Computed values

Within RPBE on r2SCAN geometries, Ti diffusion by exchange with a vacancy in cubic RuAl (Pm$\bar{3}$m, #221) (occupying the Al lattice site, associated with a missing Al atom) (remark: not checked against measurements; the vacancy wasn't relaxed in its final electronic state) is found to have a solute-vacancy binding energy (positive if they attract) of -0.03 eV. Mn migration by the vacancy mechanism in TiC (Fm-3m) (on C's site, paired with a vacancy of C) was studied in r²SCAN (remark: not checked against measurements), where its solute-vacancy binding energy (positive if they attract) equals 0.07 eV.